DFT results

Q: What does HSE12 give for the SrMnGe (100) surface (P4/nmm, #129) (6.0 Å film) (remark: doubtful)?
A: The work function φ is 2.72 eV.

Task: estimate the DFT (PBEsol) result for the (001) surface of Sr2LaF8 (Immm) (18.2 Å film).
Answer: work function φ 6.29 eV